First-principles data

Q: What does PET-OMAD-S (machine-learned potential) give for PbSn₂ZnTe₄ (space group #99) (remark: without LO-TO splitting)?
A: The maximum zone-center phonon frequency (no LO-TO splitting) is 132 1/cm.

Task: estimate the PBEsol result for ordered W₀.₇₅Mo₀.₂₅O₃ (space group #107) (ε_[100] = -1.2%, uniaxial) (remark: doubtful).
Answer: extinction coefficient at 589 nm 0.515